Computed values

crystal	space group	method	result
monoclinic TlNpBr₅	C2/c	r2SCAN+U	abs(m_spin) on Np (SOC) 2.82 μ_B; total spin mag. moment incl. SO coupling 2.87 μB per formula unit
monoclinic Sr₃Ce₂UN₆	C2/m	r2SCAN	abs(m_spin) on Ce (SOC) 0.45 μ_B; abs(m_spin) on U (SOC) 0.82 μ_B
KAuUTe3	Cmcm	r2SCAN+rVV10	abs(m_spin) on U (SOC) 2.06 μ_B
PtAuTeO6	C2/c	r2SCAN	abs(m_spin) on Au (SOC) 0.41 μ_B
cubic Fr₂HgF₆	Fm3̄m	r2SCAN	abs(m_spin) on Hg (SOC) 0.57 μ_B; abs(m_spin) on F (SOC) 0.23 μ_B
orthorhombic Ta₅MnRu₆	Immm	r2SCAN	abs(m_spin) on Mn (SOC) 3.99 μ_B; abs(m_spin) on Ru (SOC) 0.36 μ_B; total spin mag. moment incl. SO coupling 5.89 μB per formula unit
rhombohedral BiNiSc₂O₆	R3	r2SCAN+U	abs(m_spin) on Ni (SOC) 1.69 μ_B
orthorhombic CuIrO₄	Cmmm	r2SCAN	abs(m_spin) on Cu (SOC) 0.67 μ_B; abs(m_spin) on Ir (SOC) 0.38 μ_B
orthorhombic TlCuPaTe₃	Cmcm	r2SCAN+rVV10	abs(m_spin) on Pa (SOC) 0.96 μ_B
monoclinic TlPuO(AsO₄)	C2/c	r2SCAN	abs(m_spin) on Pu (SOC) 3.32 μ_B; total spin mag. moment incl. SO coupling 3.86 μB per formula unit
monoclinic Na₃Mn₂CrTe₆	C2/m	r2SCAN+rVV10	abs(m_spin) on Mn (SOC) 4.18 μ_B; abs(m_spin) on Cr (SOC) 3.20 μ_B; total spin mag. moment incl. SO coupling 11.17 μB per formula unit
orthorhombic HfTiZn₃	Cmcm	r2SCAN	abs(m_spin) on Ti (SOC) 0.46 μ_B; total spin mag. moment incl. SO coupling 0.68 μB per formula unit